Computed values

FeCo$_2$Si in Fm$\bar{3}$m, Nb-for-Fe substitution (Nb$_{Fe}$), 1/8 substitution; DFT-PBEsol (remark: doubtful); spin polarisation of the electronic states near the Fermi level: -58.61 %
MnSi$_2$ in I4/mmm, (001)-oriented surface, 11.0 Å slab; DFT (LDA); net spin moment: 0.11 Bohr magnetons per atom
Fr2SnI4, (100) film, about 9 Å thick (on the ordered crystal's own axes), with Cl for the outermost I; DFT-HSE06; theoretical direct gap E$_g$,dir: 1.936 eV
SrSbO$_3$ in R3; DFT (LDA); electron effective mass: 1.14 m0
Cd2ZnSSe2 in P3m1; DFT-r2SCAN; enthalpy of formation: -0.80 eV/atom
CoMn$_5$ in Cmmm, (100)-oriented surface, 7.0 Å slab; SOGGA (remark: doubtful); net spin moment: 1.29 Bohr magnetons per atom
ThCr2Si2-type Ru$_2$BaAs$_2$, (101)-oriented surface, 3.9 Å slab; DFT-r2SCAN; ionization energy: 4.31 eV
RhNiP in P4/nmm, (100) surface, 5.2 Å film; MACE-MPA-0 (machine-learned potential); surface energy σ: 1.65 J/m^2